First-principles data

Crystal	Functional	Remark	Result
Pt(111) bonded to PbF$_{2}$(111) (fluorite type)	r2SCAN+rVV10	this method failed a lab check: a work of adhesion's change between two substrates	ideal work of separation 0.820 J/m²; metal–substrate work of adhesion W$_{a}$ (not exceeding 2σ_metal) 0.821 J/m²; contact angle (CA) 128 °
Al(111) (Fm$\bar{3}$m)/Bi$_{2}$Ti$_{4}$O$_{11}$(201) (C2/c)	r2SCAN+rVV10	-	shortest nearest-neighbor distance across the interface 1.79 angstrom; interface dipole (ID) -0.610 eV